Simulation summary

Compound	System	Theory	Remark	Result
O vacancy near the (112̄0)-oriented 4H-SiC/SiO₂ interface	4.4 Å into the amorphous SiO2 from interface 1, at a site bonded to 2 Si	HSE06	one site in one model	total spin moment in charge state 0 0.00 Bohr magnetons; d_min(Si–Si) across the vacancy, q = 0 2.35 angstrom
Cd substituting for Sn in free-standing monolayer 1T-SnS₂	-	dielectric-dependent range-separated hybrid r2SCAN	one charge is never the lowest in HSE06 (negative U); such values missed their lab check	(0/-) CTL above the VBM 2.15 eV; (0/-) CTL below the CBM 1.43 eV; vacuum-aligned ε(0/-1) -5.87 eV; (-/2-) CTL above the VBM 2.36 eV; (-/2-) CTL below the CBM 1.23 eV; vacuum-aligned ε(-1/-2) -5.67 eV
dissociation of adsorbed SiH₃Cl into SiH₃* and Cl* on Si-terminated NiSi₂(111)	-	harmonic transition-state theory on RPBE//rev-vdW-DF2	the reactant is unbound in this method, so this means little	log10 of the rate constant of the forward reaction in s⁻¹ at 200 °C 3.6; log10 of the rate constant of the forward reaction in s⁻¹ at 300 °C 5.0; log10 of the rate constant of the forward reaction in s⁻¹ at 400 °C 5.9
gaseous GaMe2(acac)⁻	doublet, anion of: (acetylacetonato)dimethylgallium	ωB97X-D3(BJ)	-	Hirshfeld charge on Ga 0.50 e; net charge on each methyl ligand from Hirshfeld population analysis -0.28 e; acac ligand charge (Hirshfeld) -0.95 e; net Hirshfeld spin population at the Ga site 0.02; Hirshfeld spin population per CH3 ligand 0; Hirshfeld spin population on the acetylacetonato ligand 0.97
dissociative electron capture by gaseous WS₂ to give WS⁻ and atomic sulfur	-	ωB97M-V//ωB97X-D3(BJ)	not checked against measurements; a ground state's spin is unsure	E_th (thermochemical, 0 K) 3.40 eV
H₂O* + I* → HI* + OH* on δ-Ni₂Si(100) (Ni termination, b < a < c)	-	rev-vdW-DF2	-	TS O···H distance (bond cleavage) 1.65 angstrom; d_TS(H-I), forming bond 1.71 angstrom; rigid-slab imaginary frequency at the first-order saddle point, given as a positive number 243 cm^-1; net QTAIM charge on the adsorbate in the transition state -0.61 e; ΔZPE‡ (forward) -0.14 eV
amorphous oxide with a metal composition of In:Ga:Zn = 1:4:1	In atom (neighbours O at 2.06, 2.11, 2.14, 2.20, 2.28 and 2.62 Å; nearest metal Ga at 3.01 Å), defect-free, quenched sample 2	LAK ΔSCF on r2SCAN geometries	not checked against measurements; a learned potential made the glass	core-electron binding energy shift ΔCEBE of In 3d from the In mean in the defect-free film -0.46 eV
amorphous gallium zinc oxide with an atomic Ga:Zn ratio of 1:2	Zn atom (neighbours O at 1.94, 1.94, 1.99 and 2.14 Å; nearest metal Ga at 2.80 Å; 3.04 Å from the defect) at an O vacancy holding one H (charge 0; as H on metal; the missing O was bonded to 1 Ga and 2 Zn; nearest metals Ga at 1.8 Å, Zn at 1.9 Å, Zn at 2.1 Å, Zn at 3.0 Å and Ga at 3.4 Å)	LAK on r2SCAN geometries	not checked against measurements; a learned potential made the glass; the isotropic part lacks core polarization; this form is never the stable one in HSE06	isotropic ⁶⁷Zn hyperfine coupling constant 8.6 MHz; ⁶⁷Zn hyperfine coupling A_xx (smallest-magnitude principal value) 7.5 MHz; intermediate-magnitude principal value of the ⁶⁷Zn hyperfine tensor 7.9 MHz; ⁶⁷Zn hyperfine coupling A_zz (largest-magnitude principal value) 10.3 MHz
the aqueous cleavage of the Si-O bond of Si(CH3)(OH)2-OSiH3 (a cluster model of a low-k organosilicate) by H2F3⁻	3 further explicit waters, etchant at 1 mol/L, associative path	LC-ωPBE-D3(BJ)/SMD//B3LYP-D4	this method missed its lab check	Δ‡G at 25 °C (greatest increase from the reactants or any preceding local minimum) 61.2 kJ/mol; log10 of the reaction rate per bond in 1/s from the Eyring equation at 25 °C with 1 M etchant 2.1
4-layer stack of BN in Ab Bc Cb Ba stacking	sites lettered from the bottom, anions in capitals	rev-vdW-DF2	not checked against measurements	van der Waals gap between the facing atomic planes of layers 1 and 2 from the bottom 3.273 angstrom; van der Waals gap between the facing atomic planes of layers 2 and 3 from the bottom 3.277 angstrom; van der Waals gap between the facing atomic planes of layers 3 and 4 from the bottom 3.270 angstrom
Mn substituting for Cu at the (211) twin boundary in θ-CuAl2	1.36 solute atoms per nm²	r2SCAN + Landauer transport	this method missed its lab check on pure metals' clean boundaries; may include another fault beside the boundary; what a magnetic solute adds depends strongly on the functional; the functionals differ on the solute's moment; may not be converged	added area-specific resistance vs. the undoped boundary 0.083 fΩ m²; specific resistance 0.997 fΩ m²; mean electron reflection probability 48.7 %; Landauer G/A 0.4882 ×10¹⁵ S/m²
Si₄O₅N₂/Si(001) interface with a nearby oxygen vacancy	1.3 Å into the amorphous Si4O5N2 from interface 2, at a site bonded to 2 Si	HISS	one site in one model; the same calculation in HSE06 missed its lab check	spacing of the (q/q−1) and (q+1/q) charge transition levels, U_eff = ε(q/q−1) − ε(q+1/q), at q = +1 -1.69 eV